First-principles data

AuAs in I4/mmm, tetragonal, lattice fixed to that of AuSb by HSEsol → density of states within about 0.2 eV of the Fermi energy 0.330 states/eV per atom, mean carrier speed at the Fermi energy 10.12 10⁵ m/s